Simulation summary

RuRh2NiAl4 (Amm2), neutral Al monovacancy (V_Al) (site 1 of 2), cell size N_atoms = 32 by PBEsol → near-Fermi-level density of states (DOS, window half-width ≈ 0.4 eV) 0.223 states/eV per atom
La2Ir6Zn (P-3m1) by r2SCAN+rVV10 → near-Fermi-level density of states (DOS, window half-width ≈ 0.4 eV) 0.787 states/eV per atom